crystal	space group	theory	remark	result
rhombohedral Pb6HgSe3Te4	R3m	DFT (PBEsol)	doubtful: the gap is so narrow that the bands may be inverted	hole mass (harmonic mean over directions) 0.186 m_e
rhombohedral LuIrF6	R-3	PBEsol+U	doubtful	hole mass (harmonic mean over directions) 4.255 m_e
triclinic Al4SeS3Cl4	P1	revTPSS	-	hole mass (harmonic mean over directions) 2.008 m_e
LaLu3Te4F4	Imm2	TASK	-	hole mass (harmonic mean over directions) 0.446 m_e
tetragonal gallium arsenate	I-4	DFT-LDA	-	hole mass (harmonic mean over directions) 3.278 m_e
monoclinic K2YBiSe4	P2/m	mBEEF	doubtful	hole mass (harmonic mean over directions) 0.966 m_e
trigonal Al4PAsSb2	P3m1	TASK	-	hole mass (harmonic mean over directions) 0.313 m_e
tetragonal SrGaTlS4	P4/nbm	r2SCAN meta-GGA	-	hole mass (harmonic mean over directions) 1.052 m_e
tetragonal Cs2AgTlCl5F	I4mm	r2SCAN meta-GGA	doubtful	hole mass (harmonic mean over directions) 0.667 m_e
monoclinic magnesium hafnate	C2/m	r2SCAN+D3(BJ)	doubtful	hole mass (harmonic mean over directions) 2.172 m_e
orthorhombic Mg2Cd2HgSe5	Imm2	DFT (PBEsol)	-	hole mass (harmonic mean over directions) 0.255 m_e; shear modulus (Hill average) 14.84 GPa; Young's modulus (Hill average) 40.48 GPa; Poisson's ratio (Hill average) 0.364; longitudinal speed of sound in a polycrystal 3.633 km/s
rhombohedral InGa3AlN5	R3m	rev-vdW-DF2	-	hole mass (harmonic mean over directions) 0.495 m_e
tetragonal Mg2Pb2SeTe3	P-4m2	DFT-LDA	-	hole mass (harmonic mean over directions) 0.751 m_e
La2CN2O2	P-3m1	DFT (PBEsol)	doubtful	hole mass (harmonic mean over directions) 2.357 m_e
monoclinic Nb3VS10	Pm	r2SCAN+D3(BJ)	-	hole mass (harmonic mean over directions) 0.385 m_e; highest zone-centre vibration of the computed cell 537.1 cm⁻¹
SrPb2Se3	P-3m1	DFT-LDA	-	hole mass (harmonic mean over directions) 0.258 m_e
tetragonal BeZn4S5	I-4m2	AM05	-	hole mass (harmonic mean over directions) 0.419 m_e
rhombohedral CsSbS2	R-3m	r2SCAN meta-GGA	-	hole mass (harmonic mean over directions) 0.724 m_e
monoclinic Ba2Ag2Cd2S5	C2/m	SG4	-	hole mass (harmonic mean over directions) 0.395 m_e
triclinic AuAsSe4	P-1	r2SCAN+D3(BJ)	doubtful	hole mass (harmonic mean over directions) 0.942 m_e
SnTaNbO6	Cm	DFT (PBEsol)	-	hole mass (harmonic mean over directions) 1.850 m_e
monoclinic Cd4S3Te	Pm	DFT (PBEsol)	-	hole mass (harmonic mean over directions) 0.206 m_e; shear modulus (Hill average) 15.78 GPa; Young's modulus (Hill average) 43.16 GPa; highest zone-centre vibration of the computed cell 282.6 cm⁻¹; Poisson's ratio (Hill average) 0.367; longitudinal speed of sound in a polycrystal 3.802 km/s
rhombohedral Mg4SnS4Te	R3m	r2SCAN meta-GGA	-	hole mass (harmonic mean over directions) 0.508 m_e
tetragonal Zn5Se2Te3	I-4m2	TM	-	hole mass (harmonic mean over directions) 0.245 m_e